compound & symmetry & system & method & remark & result \\
\hline
dissociation of SiHBr$_{3}$* into SiBr$_{3}$* and H* on Si-terminated hexagonal MoSi$_{2}$(10$\bar{1}$1) & - & - & harmonic transition-state theory on RPBE//rev-vdW-DF2 & the surface itself rearranges; DFT didn't follow the whole path & log10 of the reverse rate coefficient in s⁻¹ per surface site at 300 °C, for unit coverages of the reacting species 5.7 \\
amorphous Si3N4 with 4.3 NH2 and 4.3 NH per nm² & - & MoO2Cl2 adsorbed on a full inhibitor layer of pinacolborane (bound by HBpin + H* → BC6H12O2* + H2; 1.7 per nm²), less one molecule per cell,, 1.16 nm² cell & optB88-vdW//r2SCAN+rVV10 & not checked against measurements; one patch of a glass that a learned potential made; the slab has a lower form & molecular adsorption energy, E(surface + molecule) − E(surface) − E(molecule) -1.51 eV \\
indium antimonide & - & Cl at the Sb position ($\mathrm{Cl_{Sb}}$) & HSE06 + a hydrogenic model with r2SCAN's band mass & an unsure finite-size correction; spin-orbit coupling matters here, and is left out; this method missed its lab check & double donor level (+1/+2) above E$_{v}$ 0.36 eV; double donor level (+1/+2) below E$_{c}$ 0.00 eV; donor level (0/+1) above E$_{v}$ 0.36 eV; donor level (0/+1) below E$_{c}$ 0.00 eV \\
amorphous InGaZnO_x (In/Ga/Zn molar ratio 3/1/1) & - & Ga atom (bonded to 4 O; 3.59 Å from the defect) at an O vacancy (charge 0; the missing O was bonded to 2 In and 2 Zn; nearest metals In at 1.7 Å, Zn at 2.1 Å, In at 2.2 Å, Zn at 2.6 Å and Ga at 3.2 Å) & r2SCAN & such values missed their lab check; a learned potential made the glass & quadrupole interaction constant C_Q of the ⁷¹Ga nucleus 12.2 MHz; asymmetry η$_{Q}$ of the quadrupole coupling tensor 0.33 \\
orthorhombic Hf$_{0.5}$Zr$_{0.5}$O$_{2}$(100)/amorphous SiO$_{2}$ stack & - & Hf atom (bonded to 7 O at 2.09 to 2.21 Å and 1 H at 2.46 Å; bonded to the added H; 4.0 Å into the orthorhombic Hf0.5Zr0.5O2 from the interface) at interstitial H (charge -1; 3.4 Å into the orthorhombic Hf0.5Zr0.5O2 from the interface) in a stack & HSE06 ΔSCF & atoms' shifts narrowly missed their lab check; one small model of the interface; the alloy is an ordered stand-in; the frozen core made Hf's shifts 21% too large in test molecules & core-level Hf 4f binding-energy shift (relative to the mean line inside the orthorhombic Hf0.5Zr0.5O2 without the defect) -0.26 eV \\
bare Co(0001) & - & reaction Ru(tmm)(CO)3 → C7H5O3Ru* + H* (by C-H scission; Ru(tmm)(CO)3 = tricarbonyl(trimethylenemethane)ruthenium) at a full inhibitor layer of ethanol (bound by EtOH → C2H5O* + ½ H2; 5.4 per nm²), 1.47 nm² cell & rev-vdW-DF2//r2SCAN+rVV10 & not checked against measurements; an unconfirmed saddle; the inhibitors move aside, over an unknown barrier & ΔE$_{TS}$ (vs. separated reactants) 1.35 eV; activation barrier relative to the adsorbed state 1.65 eV; E$_{TS}$(inhibited) − E$_{TS}$(uninhibited), each at its best site 3.53 eV \\
lutetium monosilicide & #63 & 0.2 at.% excess Lu & RPBE + transition-state theory with r2SCAN vibrations & the same calculation in r2SCAN missed its lab check on diffusion in compounds; a lower path may exist & E$_{a}$ of Lu net-transport diffusivity (not tracer) at 300 °C, ∥ c 2.05 eV; log10 of the mass-transport (non-tracer) diffusion coefficient of Lu along the c axis in cm²/s at 100 °C -32.2; log10 of the mass-transport (non-tracer) diffusion coefficient of Lu along the c axis in cm²/s at 300 °C -22.4; log10 of the mass-transport (non-tracer) diffusion coefficient of Lu along the c axis in cm²/s at 400 °C -19.8 \\
free-standing rutile (P42/mnm) GeO$_{2}$(100) slab with 4 cation layers & - & bare & one-shot HSE06 on r2SCAN+rVV10 orbitals and geometries & not checked against measurements & surface energy (mean of both faces) 1.04 J/m^2; excess energy over the rutile-type (P42/mnm) bulk crystal 412.1 meV per cation \\
oxygen vacancy near the a-HfO$_{2}$/a-InGaZnO$_{4}$ interface & - & 2.0 Å into the amorphous InGaZnO4 from interface 2, total charge 0, reaction: the O vacancy + H2 → 2 H on its cations & r2SCAN + transition-state theory with a kT/h prefactor & one path at one site in one model; not checked against measurements & log₁₀ of the forward reaction rate (s⁻¹) including zero-point energy at 125 °C 4.2; log₁₀ of the forward reaction rate (s⁻¹) including zero-point energy at 400 °C 8.0; base-10 logarithm of the reverse rate constant (s⁻¹) including zero-point energy at 125 °C -0.4; base-10 logarithm of the reverse rate constant (s⁻¹) including zero-point energy at 400 °C 5.3 \\
slab model of the tetragonal HfO$_{2}$ (112) surface (P42/nmc, free-standing, 8 cation layers) & - & indexed on a 3.6 × 3.6 × 5.2 Å cell, with 1 HF taken up on each face per 36 Å² cell & r2SCAN on r2SCAN+rVV10 geometries & not checked against measurements; it may have no barrier to the lower form; only metastable & surface energy (mean of both faces, relative to the crystal and free HF at 0 K) 0.45 J/m^2; energy above the monoclinic bulk (space group P21/c), with HF referenced to the free molecule at 0 K 275.2 meV per cation; [E(slab + n HF) − E(bare slab) − n E(HF)]/n -3.141 eV \\
(0001) plane of graphite & - & one impact of a neutral 48 eV Ar atom, incident along the normal, on a line that passes 0.08 Å from C at the top and 1.36 Å from C at the top, slab at 0 K, depths below the host's highest atom, negative above it & r2SCAN molecular dynamics & one trajectory, not a mean & slab kinetic energy at 38.5 fs 10.71 eV; slab kinetic energy at 80.7 fs 18.27 eV; slab kinetic energy at 93.7 fs 14.76 eV; slab kinetic energy at 105.2 fs 14.29 eV; slab kinetic energy at 125.3 fs 14.36 eV; slab kinetic energy at 135.3 fs 17.98 eV \\
the gas-phase reaction [Cu(NEtMe)]2 → 2 Cu(NEtMe) & - & - & PBE0-D3(BJ) & not checked against measurements & reaction enthalpy for dissociation at 298 K 245.2 kJ mol⁻¹; entropy change of the reaction at 298 K and 1 bar 211 J/(mol K) \\
the gas-phase ligand exchange Rh(acac)(cod) + BH3 → RhH(cod) + BH2OC(CH3)(CHC(CH3)(O)) & - & acac: acetylacetonate, cod: 1,5-cyclooctadiene & ωB97M-V//ωB97X-D3(BJ) & not checked against measurements & ΔH$_{rxn}$ at 298 K 3.8 kJ mol⁻¹; Gibbs free energy change for the reaction at 100 °C and 1 bar -10.4 kJ mol⁻¹; Gibbs free energy change for the reaction at 200 °C and 1 bar -14.8 kJ mol⁻¹; Gibbs free energy change for the reaction at 300 °C and 1 bar -19.1 kJ mol⁻¹; Gibbs free energy change for the reaction at 400 °C and 1 bar -23.5 kJ mol⁻¹ \\
reaction Cu(dmap)2* → Cu(CH3N(CH3)CH2C(CH3)O)(dmap)* + H* on Al-terminated θ-CuAl2(001) precovered with 3.8 CH3 per nm² & - & 1.83 nm² cell, dmap: 1-dimethylamino-2-propoxide & rev-vdW-DF2 & this method missed its lab check on clean surfaces' barriers; the barrier may be too high, as the path starts above the reactants' lowest state; the surface itself rearranges; the layer rearranges into a higher form than its reference, and a lower one may exist; the search may have missed a lower arrangement of the layer & transition-state energy relative to the gas-phase reactant -2.88 eV \\
GaF$_{3}$(01$\bar{1}$2) (5-fold-coordinated site) & - & reaction GaI3* → Ga vacancy + GaI3(g) at a top Ga atom (originally bonded to 5 F), 2.01 nm² cell & RPBE//r2SCAN+rVV10 & not checked against measurements; a state may be metastable & etch product desorption energy 0.53 eV \\
α-gallium oxide & #167 & La at the Ga position ($\mathrm{La_{Ga}}$) & r2SCAN & - & unpaired-spin count for q = +1 1; unpaired-spin count for q = 0 0.0 \\